Calculated properties

chalcopyrite-type CuPN2, Cu-site Sc (Sc_Cu), substituted fraction x = 1/8; SCAN+rVV10 (remark: doubtful: it includes the strain energy of another functional's geometry); substitution energy: 0.34 eV